DFT results

We ran PET-OMat-S (machine-learned potential) on a neutral Al-on-In antisite defect (next to 1 Bi and 3 P) in Al2BiIn2P3 (Pm) (32-atom supercell, referenced to the pure elements) and found that its formation enthalpy is -0.56 eV. When a neutral interstitial Cu atom in AlGaInSb3 (Cm) (36-atom supercell, referenced to the pure elements) is calculated with LDA (remark: doubtful: it includes the strain energy of another functional's geometry), the formation enthalpy is 1.83 eV. When a neutral O interstitial in HfC (I4/mmm) (under -0.8% of biaxial strain in the (001) plane, 32-atom cell, C-rich) is calculated with PBE, the formation enthalpy is 1.34 eV. We ran LDA on a neutral vacant Na site in disodium metasilicate (Na2SiO3) (Cmc21) (36-atom supercell, referenced to the pure elements) (remark: doubtful: it includes the strain energy of another functional's geometry) and found that its formation enthalpy is 4.61 eV. We ran LDA on a neutral interstitial O atom in Ge3Si8Sn (P1) (24-atom supercell, referenced to the pure elements) (remark: doubtful: it includes the strain energy of another functional's geometry) and found that its formation enthalpy is -3.15 eV. When a neutral Fe-on-Al antisite defect (next to 8 Al and 2 Fe) in Al9BaFeNi (P-6m2) (24-atom supercell, referenced to the pure elements) is calculated with PBEsol, the formation enthalpy is 1.32 eV. When a neutral vacant Bi site in trilithium bismuthide (Li3Bi) (P63/mmc) (Li-rich case, periodic cell with 24 atoms) is calculated with PBEsol+D3(BJ), the formation enthalpy is 0.89 eV. When a neutral vacant Pt site (site 2 of 4) in AlGaP2Pt10 (Pmmm) (28-atom supercell, referenced to the pure elements) is calculated with SevenNet-0 (machine-learned potential), the formation enthalpy is 0.42 eV. When a neutral W-on-Mo antisite (site 2 of 2) in TaWMo2Se8 (Pmm2) (24-atom cell, from the pure elements) is calculated with PBE+D3(BJ), the formation enthalpy is 0.38 eV. When a neutral interstitial O atom in tellurium-I (27-atom supercell, referenced to the pure elements) is calculated with r²SCAN+rVV10 (remark: doubtful: it includes the strain energy of another functional's geometry), the formation enthalpy is -0.59 eV. We ran PBE on a neutral vacant Sn site in Ge3SnTe4 (Cm) (32-atom supercell, referenced to the pure elements) (remark: doubtful: it includes the strain energy of another functional's geometry) and found that its formation enthalpy is 0.34 eV. When a neutral vacant As site in chalcopyrite zinc silicon diarsenide (32-atom supercell, referenced to the pure elements) is calculated with PBEsol+D3(BJ) (remark: doubtful: it includes the strain energy of another functional's geometry), the formation enthalpy is 2.91 eV. We ran TPSS on a neutral vacant Sc site in LiScSn (F-43m) (24-atom supercell, referenced to the pure elements) (remark: doubtful: it includes the strain energy of another functional's geometry) and found that its formation enthalpy is 0.57 eV. When a neutral vacant C site (next to 3 Si and 1 Ti) in C2SiTi (P63mc) (32-atom supercell, referenced to the pure elements) is calculated with PBEsol, the formation enthalpy is 1.90 eV. When a neutral Al vacancy (next to 1 As and 3 Sb) in Ga2Al2As3Sb (R3m) (32-atom cell, from the pure elements) is calculated with PET-OMat-S (machine-learned potential), the formation enthalpy is 1.86 eV. When a neutral vacant P site (next to 2 Al and 2 Ga) in AlAs2Ga4P3 (Cm) (30-atom supercell, referenced to the pure elements) is calculated with SevenNet-l3i5 (machine-learned potential), the formation enthalpy is 3.31 eV. We ran PET-OMat-S (machine-learned potential) on a neutral vacant Fe site in tetragonal ferrous telluride (P4/nmm) (Te-rich case, periodic cell with 32 atoms) (remark: doubtful: it includes the strain energy of another functional's geometry) and found that its formation enthalpy is 0.75 eV. We ran PET-OMAD-S (machine-learned potential) on a neutral vacant S site (site 1 of 3) in S3Sn2Te (P3m1) (24-atom supercell, referenced to the pure elements) (remark: doubtful: it includes the strain energy of another functional's geometry) and found that its formation enthalpy is 1.58 eV. We ran PBE on a neutral F interstitial in MgSiO3 (C2/m) (30-atom cell, from the pure elements) (remark: doubtful: it includes the strain energy of another functional's geometry) and found that its formation enthalpy is 1.48 eV. When a neutral Te-on-Se antisite defect in Ge4SSeTe2 (Pm) (-1.5% biaxial epitaxial strain on (010) (ordered-phase indexing), 32-atom simulation cell, elemental phases as reference) is calculated with PET-OMat-S (machine-learned potential), the formation enthalpy is 0.38 eV. When a neutral vacant Sn site in Ge7Sn (Amm2) (Sn-rich case, periodic cell with 32 atoms) is calculated with PBE, the formation enthalpy is 1.95 eV. When a neutral vacant Pt site in PtSiTi (F-43m) (24-atom supercell, referenced to the pure elements) is calculated with WC (remark: doubtful: it includes the strain energy of another functional's geometry), the formation enthalpy is 3.89 eV. We ran PET-MAD-S 1.6 (machine-learned potential) on a neutral Si interstitial in Ge5Si (Imm2) ((001) biaxial strain ε = -0.75%, 54-atom cell, Ge-rich limit) and found that its formation enthalpy is 4.04 eV. When a neutral Pb vacancy (site 2 of 4) in Pb4SnSe2Te3 (Cm) (30-atom cell, from the pure elements) is calculated with PET-OMAD-S (machine-learned potential), the formation enthalpy is 1.23 eV.